Computed values

At2Ba [No. 164]
functional: rev-vdW-DF2
ΔEf: -1.75 eV atom⁻¹

Fe2Se4Zn [No. 12]
functional: vdW-DF2
ΔEf: -0.20 eV atom⁻¹

WCo3Si4 [R3]
functional: LAK
remark: doubtful: it includes the strain energy of another functional's geometry
ΔEf: -0.06 eV atom⁻¹

O6SbYZr [No. 163]
functional: rSCAN
remark: doubtful: it includes the strain energy of another functional's geometry
ΔEf: -3.00 eV atom⁻¹

InSbSe2Te [No. 156]
functional: HSE06+D3(BJ)
ΔEf: -0.41 eV atom⁻¹

Bi2S6Sr3 [No. 166]
functional: LDA
remark: doubtful: it includes the strain energy of another functional's geometry
ΔEf: -1.54 eV atom⁻¹

CNb2Se2 [No. 166], R-3m starting geometry
functional: LDA
remark: doubtful: it includes the strain energy of another functional's geometry
ΔEf: -0.85 eV atom⁻¹

VZr5C6 [C2/m]
functional: r2SCAN
ΔEf: -0.91 eV atom⁻¹

Al3As2Ga3Sb4 [No. 156]
functional: r2SCAN
ΔEf: -0.27 eV atom⁻¹

YScSe [P4/nmm]
functional: r2SCAN
ΔEf: -1.20 eV atom⁻¹

Cs2O8SrTe2 [No. 166]
functional: SevenNet-l3i5 (machine-learned potential)
ΔEf: -1.53 eV atom⁻¹

Ge4Hf3Rh4Ti [No. 6]
functional: HSE06
ΔEf: -1.03 eV atom⁻¹

Cu4P3Sr [No. 123]
functional: rSCAN
remark: doubtful: it includes the strain energy of another functional's geometry
ΔEf: -0.45 eV atom⁻¹

AuC2CdHf4 [No. 187]
functional: PBEsol
ΔEf: -0.69 eV atom⁻¹

Cd3Hg3S4Te2 [P3m1]
functional: PBEsol
ΔEf: -0.32 eV atom⁻¹

Cu3Ti-type Cu3Sn
functional: r2SCAN
ΔEf: 0.03 eV atom⁻¹
experiment: formation enthalpy = -32.8 kJ/mol (orthorhombic Cu3Ti type)

COScY [No. 186]
functional: r2SCAN
ΔEf: -2.07 eV atom⁻¹

AgCoCu2 [No. 25]
functional: SevenNet-0 (machine-learned potential)
ΔEf: 0.21 eV atom⁻¹

LaO7Si2Y [No. 15], 33% unlike-species pairs, C2 ordering
functional: SCAN
remark: doubtful: it includes the strain energy of another functional's geometry
ΔEf: -3.54 eV atom⁻¹

LaLuCu2O6 [R32]
functional: MS2
remark: doubtful: it includes the strain energy of another functional's geometry
ΔEf: -2.12 eV atom⁻¹

CaCl6Ti [No. 148]
functional: SCAN
remark: doubtful: it includes the strain energy of another functional's geometry
ΔEf: -2.15 eV atom⁻¹

As6B3Ga2In [No. 156]
functional: PBEsol
ΔEf: 0.13 eV atom⁻¹

CaIn4Sc2 [No. 139]
functional: r2SCAN+rVV10
ΔEf: -0.54 eV atom⁻¹

AgBi2CuO2S2 [No. 115]
functional: r2SCAN+D3(BJ)
ΔEf: -0.77 eV atom⁻¹